Calculated properties

Task: estimate the r2SCAN+rVV10 result for the reaction O-H* + MoO2Cl2 → O-MoO2Cl* + HCl at a full inhibitor layer of 3-hexyne (bound by hexyne + H* → C6H11*; 2.7 per nm²) on amorphous TiO2 with 4.1 OH per nm² (1.46 nm² cell) (remark: not checked against measurements; one patch of a glass that a learned potential made).
Answer: ΔE_rxn (separated reactants → adsorbed products) -0.48 eV

Task: estimate the rev-vdW-DF2 result for the reaction CHCHCO* + O* → CCHCO* + OH* on the Ru(0001) surface (remark: not checked against measurements).
Answer: ΔE_rxn (species adsorbed separately) 0.53 eV

Task: estimate the rev-vdW-DF2 result for CNH* → NH* + C* on Mo(111) (remark: not checked against measurements).
Answer: ΔE_rxn (species adsorbed separately) -0.46 eV

Q: What does r2SCAN+rVV10//rev-vdW-DF2 give for the reaction W(CH3C(CH2)(CH3)N)((CH3)3CN)(N(CH3)2)2* → W((CH3)3CN)(N(CH3)2)2* + CH3C(CH2)(CH3)N* on Si-terminated tetragonal WSi2(112) (remark: this method puts whole depositions too far uphill)?
A: The ΔE_rxn (species adsorbed separately) is -1.23 eV.